[HSE06 hybrid DFT] CoFe5Pd3Pt (Pmm2): density of states within about 0.2 eV of the Fermi energy = 0.353 states/eV per atom, spin polarization near the Fermi level = -47.77 %, largest single-site spin moment (m_max) = 3.476 μB
[DFT (PBEsol)] InGaAsSb (P3m1): formation energy = -0.16 eV atom⁻¹